Computed values

Pb$_5$SnS$_3$Se$_3$ (space group P1), substitutional Cl on the S site (ClS) (next to 5 Pb and 1 Sn), 1 of 6 replaced by DFT-PBEsol (remark: doubtful) → substitution energy -0.2 eV
AlB$_2$ (aluminum diboride) (space group P6/mmm), substitutional Hg on the Al site (HgAl), 1 of 8 replaced by DFT-r2SCAN → substitution energy 4.3 eV
HfZrSi$_2$O$_8$ (space group I-4m2), substitutional B on the Si site (BSi) (site 2 of 2), 1 of 8 replaced by DFT (LDA) (remark: doubtful: it includes the strain energy of another functional's geometry) → substitution energy 3.5 eV
Ti$_6$BSn$_2$ (space group P-62m), substitutional Ga on the Sn site (GaSn), 1 of 6 replaced by SevenNet-l3i5 (machine-learned potential) → substitution energy -0.1 eV
CuAl2-type Zr$_2$Rh, substitutional Fe on the Rh site (FeRh), 1 of 8 replaced by DFT (LDA) (remark: doubtful: it includes the strain energy of another functional's geometry) → substitution energy 1.2 eV
ordered AlP$_{0.5}$Sb$_{0.5}$ (space group P-4m2), substitutional Te on the Sb site (TeSb), 1 of 8 replaced by MACE-MPA-0 (machine-learned potential) → substitution energy -0.3 eV
PtHgSn (space group F-43m), substitutional Ni on the Pt site (NiPt), 1 of 8 replaced by DFT-PBEsol → substitution energy 0.6 eV
In$_3$GaAl$_2$N$_6$ (space group P1), substitutional C on the N site (CN) (site 2 of 6), 1 of 12 replaced by DFT-PBEsol (remark: doubtful: it relaxed to a cell whose proportions differ from the given one's by over 8%) → substitution energy 3.7 eV
ordered WS$_{1.5}$Se$_{0.5}$ (space group P-3m1), substitutional Br on the Se site (BrSe), 1 of 6 replaced by optB86b-vdW (remark: doubtful: it includes the strain energy of another functional's geometry) → substitution energy 1.2 eV
ZnAl$_6$ (space group R-3m), substitutional Ga on the Al site (GaAl) (site 1 of 3), 1 of 24 replaced by DFT (LDA) (remark: doubtful: it includes the strain energy of another functional's geometry) → substitution energy 0.2 eV
BaFeCoAs$_2$ (space group I-4m2), substitutional Mo on the Fe site (MoFe), 1 of 5 replaced by r2SCAN+rVV10 (remark: doubtful: it includes the strain energy of another functional's geometry) → substitution energy -0.1 eV
C15 ScNi$_2$, substitutional Al on the Ni site (AlNi), 1 of 16 replaced by DFT-PBE → substitution energy -0.4 eV
HfSiO$_4$ (hafnium silicate) (space group F-43m), substitutional B on the Si site (BSi), 1 of 4 replaced by MACE-MPA-0 (machine-learned potential) → substitution energy 3.6 eV
CoNiSi4 (space group P4/mmm), Fe substituting for Co, 1 in 4 by PET-OMat-S (machine-learned potential) → substitution energy 0.4 eV
TiSiC$_2$ (space group P3m1), substitutional vanadium on the Ti site, 1 of 9 replaced by RPBE (remark: doubtful: it includes the strain energy of another functional's geometry) → substitution energy 0.9 eV
Se (selenium) (space group P3$_1$21), Cl on a lattice site (ClSe), biaxial ε$_∥$ = -0.8% on (0001), doping level 1/27 by PET-OMat-S (machine-learned potential) → substitution energy -0.1 eV
Ba$_2$ZrTiO$_6$ (space group Amm2), substitutional Ta on the Ti site (TaTi), 1 of 4 replaced by DFT-PBE → substitution energy 1.0 eV
SiC (silicon carbide) (space group I4/mmm), substitutional B on the C site (BC), biaxial ε$_∥$ = +2% on (001), doping level 1/16 by DFT-PBEsol → substitution energy 0.9 eV
TaNbAsP (space group Imm2), Ge substituting for As, 1 in 9 by DFT-PBE (remark: doubtful) → substitution energy 0.9 eV
Cd3SSe2 (space group R3), P substituting for S (site 2 of 2), 1 in 4 by DFT-PBE → substitution energy 2.3 eV
BaPbSn2O6 (space group I-42m), Sc substituting for Sn, 1 in 6 by vdW-DF-C09 (remark: doubtful: it includes the strain energy of another functional's geometry) → substitution energy -4.3 eV
Pt4Ni4Ge3Si5 (space group Pm), Co substituting for Ni (next to 4 Pt and 6 Si), 1 in 8 by DFT-PBE (remark: doubtful: it includes the strain energy of another functional's geometry) → substitution energy -0.1 eV
MgCuSn (space group F-43m), Li substituting for Mg, 1 in 8 by LAK (remark: doubtful: it includes the strain energy of another functional's geometry) → substitution energy 0.1 eV
HfMoC$_2$ (space group P-3m1), substitutional Zr on the Hf site (ZrHf), 1 of 9 replaced by DFT-r2SCAN → substitution energy 0.2 eV